Computed values

compound, space group, system, method, remark, result
ordered BaGa0.5Al0.5, R3m, "V_Ga⁰, 28-atom cell, from the pure elements", optB88-vdW, doubtful: it includes the strain energy of another functional's geometry, formation energy 2.06 eV
ordered In0.4Al0.6N, I-4m2, "V_N⁰ (site 3 of 3), 50-atom cell", HSE06 hybrid DFT, -, computed widest band gap in the vicinity of the Fermi level 2.798 eV; computed gap between the highest occupied and lowest unoccupied levels 0.000 eV
(100) HfIrGe surface, Pnma, 6.5 Å film, r2SCAN+D3(BJ)+SOC, -, work function 3.21 eV
HfSn3S5Se3, Pm, -, HSE06+D3, -, average spacing between neighboring layers 6.223 angstrom
Ba2IrZn6, P-3m1, -, GGA-PBEsol, -, formation energy -0.14 eV/atom
(101) Ti5Sb3 surface, I4/mcm, 12.0 Å film, GGA-PBEsol, -, density of states within about 0.2 eV of the Fermi energy 1.060 states/eV per atom
Mg2Si, Fm-3m, "Cl_Si, 1 in 16", r2SCAN meta-GGA, -, lattice constant a 6.366 angstrom; per-atom volume change ΔV/V_0 1.328 %
Pd3PtCd2, P4/mmm, -, DFT-LDA, -, density of states within about 0.4 eV of the Fermi energy 0.773 states/eV per atom